First-principles data

Formula; Symmetry; System; Theory; Remark; Result
Ca2RuAg3O6 (calcium ruthenium silver oxide); C2/m, #12; Cd substituting for Ag (3-fold site), 1 out of 9; DFT-PBEsol; not the ground state; substitutional energy -1.06 eV
tetragonal barium dioxide; -; Si substituting for O, 1 out of 16; MACE-MPA-0+D3(BJ) (machine-learned potential); -; substitutional energy 3.23 eV
Mg-Ga compound Mg8Ga; I4/mmm, #139; -; DFT-PBEsol; -; "stiffness matrix element C33 55.09 GPa; stiffness matrix element C44 24.02 GPa; Voigt-Reuss-Hill Poisson ratio ν_VRH 0.296; isotropic aggregate V_P 5.333 km/s; polycrystalline shear wave velocity 2.869 km/s; Θ_D (elastic) 343.0 K"
Y-Ir-Pd-Al compound Y3IrPd2Al3; P31m, #157; Au substituting for Pd, 1 out of 6; optB88-vdW; doubtful: the average over energy may be far from the value at the Fermi level itself, and can even change the other way; average DOS within approximately ±0.4 eV of the Fermi level 0.700 states/eV per atom